Simulation summary

Compound  Symmetry  System  Functional  Remark  Result
LaRuCoB2  I-4m2  -  optPBE-vdW  -  density of states within about 0.4 eV of the Fermi level 0.490 states/eV per atom
InHf₂Mg  #12  -  HISS  -  density of states within about 0.4 eV of the Fermi level 0.627 states/eV per atom
Ag₄PtPdY₆  #139  -  r²SCAN+SOC  -  density of states within about 0.4 eV of the Fermi level 0.658 states/eV per atom; energy of mixing from Y3PdAg2 and Y3PtAg2 in the P4/mmm structure -3.389 meV/atom
Rh2NiAl3  P4/mmm  -  hybrid DFT (HSE06)  -  density of states within about 0.4 eV of the Fermi level 0.260 states/eV per atom
ordered GeS₁.₂₅Se₀.₇₅  #6  fixed Pt₄S₅Se₃ cell  rVV10  -  density of states within about 0.4 eV of the Fermi level 0.368 states/eV per atom
CdZnFe₂Ti₈  #139  +1.5% [001] uniaxial strain  hybrid DFT (HSE06)  -  density of states within about 0.4 eV of the Fermi level 0.490 states/eV per atom; energy relative to the unstrained cell 0.997 meV/atom; uniaxial stress, positive in tension 1.367 GPa
AlTa₃C₂ MAX phase  -  -  AM05  -  density of states within about 0.4 eV of the Fermi level 0.190 states/eV per atom
Sn₂WZrSe₆S₂  #12  -  AM05  -  density of states within about 0.4 eV of the Fermi level 0.467 states/eV per atom
Sc9Hf2Zr  Immm  -  optB86b-vdW  -  density of states within about 0.4 eV of the Fermi level 1.591 states/eV per atom
Pd₄LaSrAs₄  #65  -  DFT (r2SCAN)  -  density of states within about 0.4 eV of the Fermi level 0.364 states/eV per atom; energy of mixing from SrPd2As2 and LaPd2As2 in the I4/mmm structure 1.182 meV/atom
SnIr₂Sr₂Si  #99  -  mBEEF  doubtful: it relaxed to a cell whose proportions differ from the given one's by over 8%  density of states within about 0.4 eV of the Fermi level 0.497 states/eV per atom
AlBiSe2  C2/c  -  DFT (PBEsol)  -  density of states within about 0.4 eV of the Fermi level 0.136 states/eV per atom; shear modulus (Hill average) 20.99 GPa; Young's modulus (Hill average) 56.72 GPa; highest zone-centre vibration of the computed cell 364.0 cm⁻¹; Poisson's ratio (Hill average) 0.351; longitudinal speed of sound in a polycrystal 3.715 km/s